Q: What does GGA-PBEsol give for In2 N1 Sc6 (space group Fm-3m, cubic)?
A: The polycrystalline Poisson's ratio ν (Hill average) is 0.225, the isotropic aggregate VP is 5.647 km/s, the transverse sound velocity vt of the polycrystalline aggregate is 3.363 km/s and the Debye temperature (elastic) is 411.0 K.

Measurements on HgSe (F-43m) find a band gap of 0.0 eV (zero-gap material).
Q: What does r²SCAN+D3(BJ) give for cinnabar-type HgSe?
A: The calculated largest Eg near the Fermi energy is 1.065 eV and the calculated occupied-unoccupied gap is 1.065 eV.